DFT results

## CdHg₅SSe₅ [P3m1]
SOGGA11 results
formation energy: -0.31 eV/atom

## Cu₆Sn₂BiSb [P-6m2]
PBEsol results
volume: 17.9 Å³/atom

## ZrB12 [Fm-3m]
r2SCAN results
lattice constant a: 7.392 Å
density: 3.634 g/cm³
mean distance to the nearest neighbour: 1.762 Å
shortest distance from Zr to its first shell of neighbours: 2.745 Å
longest distance from Zr to its first shell of neighbours: 2.745 Å
experiment: a = 7.41 Å (D2f), density = 3.611 g/cm³ (UB12 type, powder, X-ray density)

## Ag13In3 [Amm2], -1% uniaxial strain along [100]
r²SCAN+SOC results
density of states within about 0.4 eV of the Fermi level: 0.286 states/eV per atom